crystal  system  theory  remark  result
gaseous GaH2(NiPr2)  name: (diisopropylamido)dihydridogallium  G0W0@ωB97X-D3(BJ)//ωB97X-D3(BJ)  not checked against measurements  ionization energy of occupied level 8, counted from the highest, degenerate levels grouped 13.6 eV; ionization energy of occupied level 9, counted from the highest, degenerate levels grouped 14.2 eV; ionization energy of occupied level 10, counted from the highest, degenerate levels grouped 14.8 eV; ionization energy of occupied level 11, counted from the highest, degenerate levels grouped 14.9 eV; ionization energy of occupied level 12, counted from the highest, degenerate levels grouped 15.6 eV; ionization energy of occupied level 13, counted from the highest, degenerate levels grouped 16.6 eV
gaseous ZnFBr  name: bromofluorozinc  G0W0@ωB97X-D3(BJ)//ωB97X-D3(BJ)  not checked against measurements  ionization energy of occupied level 8, counted from the highest, degenerate levels grouped 35.1 eV
gaseous Zn(Me-amd)2  name: bis(N,N'-dimethylacetamidinato)zinc  G0W0@ωB97X-D3(BJ)//ωB97X-D3(BJ)  not checked against measurements  ionization energy of occupied level 8, counted from the highest, degenerate levels grouped 14.1 eV; ionization energy of occupied level 9, counted from the highest, degenerate levels grouped 14.1 eV; ionization energy of occupied level 10, counted from the highest, degenerate levels grouped 14.4 eV; ionization energy of occupied level 11, counted from the highest, degenerate levels grouped 14.4 eV; ionization energy of occupied level 12, counted from the highest, degenerate levels grouped 14.4 eV; ionization energy of occupied level 13, counted from the highest, degenerate levels grouped 15.1 eV
gaseous GeMe(OH)  name: hydroxo(methyl)germanium  G0W0@ωB97X-D3(BJ)//ωB97X-D3(BJ)  not checked against measurements  ionization energy of occupied level 8, counted from the highest, degenerate levels grouped 22.4 eV; ionization energy of occupied level 9, counted from the highest, degenerate levels grouped 30.5 eV
gaseous Te(NMe2)2  name: bis(dimethylamido)tellurium  G0W0@ωB97X-D3(BJ)//ωB97X-D3(BJ)  not checked against measurements  ionization energy of occupied level 8, counted from the highest, degenerate levels grouped 14.1 eV; ionization energy of occupied level 9, counted from the highest, degenerate levels grouped 14.9 eV; ionization energy of occupied level 10, counted from the highest, degenerate levels grouped 15.2 eV; ionization energy of occupied level 11, counted from the highest, degenerate levels grouped 15.2 eV; ionization energy of occupied level 12, counted from the highest, degenerate levels grouped 15.7 eV; ionization energy of occupied level 13, counted from the highest, degenerate levels grouped 16.0 eV
gaseous SeO2F2  name: difluorodioxoselenium  G0W0@ωB97X-D3(BJ)//ωB97X-D3(BJ)  not checked against measurements  ionization energy of occupied level 8, counted from the highest, degenerate levels grouped 20.2 eV; ionization energy of occupied level 9, counted from the highest, degenerate levels grouped 23.6 eV; ionization energy of occupied level 10, counted from the highest, degenerate levels grouped 32.1 eV; ionization energy of occupied level 11, counted from the highest, degenerate levels grouped 33.9 eV; ionization energy of occupied level 12, counted from the highest, degenerate levels grouped 39.0 eV; ionization energy of occupied level 13, counted from the highest, degenerate levels grouped 40.2 eV
gaseous GaMe(OH)2  name: dihydroxo(methyl)gallium  G0W0@ωB97X-D3(BJ)//ωB97X-D3(BJ)  not checked against measurements  ionization energy of occupied level 8, counted from the highest, degenerate levels grouped 16.1 eV; ionization energy of occupied level 9, counted from the highest, degenerate levels grouped 17.0 eV; ionization energy of occupied level 10, counted from the highest, degenerate levels grouped 22.7 eV; ionization energy of occupied level 11, counted from the highest, degenerate levels grouped 26.3 eV; ionization energy of occupied level 12, counted from the highest, degenerate levels grouped 26.6 eV; ionization energy of occupied level 13, counted from the highest, degenerate levels grouped 30.4 eV
gaseous AlCl3(OH2)  name: aquatrichloroaluminium  G0W0@ωB97X-D3(BJ)//ωB97X-D3(BJ)  not checked against measurements  ionization energy of occupied level 8, counted from the highest, degenerate levels grouped 22.1 eV; ionization energy of occupied level 9, counted from the highest, degenerate levels grouped 24.7 eV; ionization energy of occupied level 10, counted from the highest, degenerate levels grouped 25.1 eV; ionization energy of occupied level 11, counted from the highest, degenerate levels grouped 35.8 eV